DFT (LDA) run on Sc2CaSe4 (I422) finished: softest optical mode frequency at q = 0 (negative if unstable) = 44.56 cm^-1
DFT-PBEsol run on InMgBr2Cl (P4/mmm), under uniaxial strain of +3% in the [110] direction, other dimensions fixed finished: softest optical mode frequency at q = 0 (negative if unstable) = -35.28 cm^-1